First-principles data

TaCu$_2$Al(110) surface in P4mm, 9.9 Å thick film | r²SCAN-L (remark: doubtful: it includes the strain energy of another functional's geometry) | surface energy σ 1.93 J/m2
Cs$_2$Zn$_3$S$_4$ in Ibam, aluminum replacing zinc (Al$_\text{Zn}$) (site 2 of 2), 1 in every 12 substituted | r2SCAN | lattice constant a 5.842 Å | lattice parameter b 11.38 Å | unit-cell edge length c 13.97 Å | doped-site bond distance d$_{avg}$, averaged over the 4 nearest neighbours 2.278 Å | ΔV$_{atom}$/V$_{atom}$ 0.283 %
keatite (SiO2) in P43212, Al substituting for Si (site 1 of 2), 1 in 12 | PBEsol+D3(BJ) | total spin moment per cell 1 μB | largest atomic spin magnetic moment 0.098 μB
WReTe4 in P-1 | rev-vdW-DF2 | electronic DOS in a window of about ±0.4 eV centered on the Fermi energy 0.357 states/eV per atom